Simulation summary

Si0.5Ge0.5(100), with OH on each dimer's Si and H on its Ge, on alternate sides of the row, band of the O-H stretch of OH bonded to Si (2 modes per cell) at the reacting site before the step O-H* + Hf(NMe2)4 → O-Hf(NMe2)3* + HNMe2, 1.2 nm² cell by r2SCAN+rVV10 (remark: not checked against measurements; one random arrangement of the alloy) -> integrated IR absorption intensity per cell, polarised along the surface normal 35 km/mol
gaseous Li(MeCp), name: (methylcyclopentadienyl)lithium by G0W0@ωB97X-D3(BJ)//ωB97X-D3(BJ) (remark: not checked against measurements) -> EB of occupied level 2 (numbered from the HOMO, degenerate levels grouped) 7.9 eV, EB of occupied level 3 (numbered from the HOMO, degenerate levels grouped) 11.8 eV, EB of occupied level 4 (numbered from the HOMO, degenerate levels grouped) 12.1 eV, EB of occupied level 5 (numbered from the HOMO, degenerate levels grouped) 12.1 eV, EB of occupied level 6 (numbered from the HOMO, degenerate levels grouped) 12.8 eV, EB of occupied level 7 (numbered from the HOMO, degenerate levels grouped) 14.1 eV
clean Ti(0001), surface Ti atom (bonded to H and 9 Ti, and to N of the adsorbate; 0.1 Å above the adsorbate-free surface's top heavy atom) beside the adsorbed product of the step NH3 → NH2* + H* (NH3 dissociates at a bond to H), 0.84 nm⁻² coverage by RPBE ΔSCF on r2SCAN+rVV10 geometries (remark: its lab check passed, but had no case like this; the product may have lower forms) -> Ti 2p3/2 BE (vs. EF, one-point calibration to experiment) 453.86 eV, EB(Ti 2p3/2) − EB(substrate Ti 2p3/2) 0.12 eV
V2AlC (P63/mmc), Cr on Al's site by PBEsol on r2SCAN geometries -> Cr magnetic moment 1.51 μB